Compound  Symmetry  System  Method  Remark  net magnetic moment μ [μB per atom]
MnRh2Ga  Fm-3m  -  WC  -  1.02
Mn$_{2}$Pd$_{3}$Au$_{6}$  #12  -  r²SCAN-L  -  0.79
RuNbO$_{4}$  #109  -  SOGGA  -  0.11
V2Pd2AgAu  C2  -  mBEEF  -  0.63
MnFe$_{3}$Ni$_{8}$  #69  -  PBEsol  -  1.32
ZrFe$_{3}$B$_{2}$  #191  -  PBEsol  -  0.40
(100)-oriented MnNi$_{2}$Zn surface  #139  slab thickness = 5.6 Å  PBEsol  -  1.17
CrPt$_{5}$  #65  -  HSE06  -  0.75
(100)-oriented IrCo$_{2}$Pt surface  #129  slab thickness = 5.6 Å  HSE06  doubtful: the result may owe much to the strain of another method's geometry  1.44
Ti$_{2}$Pd$_{2}$Ag  -  thin (100)-oriented layer, thickness t ≈ 15 Å (ordered-cell indices), Au substitution at the outermost Pd sites  PBEsol  -  0.11
TbTl$_{3}$  #221  -  PBEsol  not the ground state  1.44
NiCu  C2/m  (001) surface, 3.8 Å film  LDA  -  0.11
CrAsSe  #198  -  mBEEF  -  1.00
(10$\bar{1}$0)-oriented Mn$_{2}$Ga$_{2}$Si surface  #164  slab thickness = 10.4 Å  rMS-RPBEl  -  1.03
(11$\bar{2}$0)-oriented MnSe surface  #194  slab thickness = 5.6 Å  PBEsol  not the ground state  2.00
(100)-oriented MnCr$_{2}$TaO$_{8}$ surface  #65  slab thickness = 9.5 Å  HSE06  not the ground state  0.67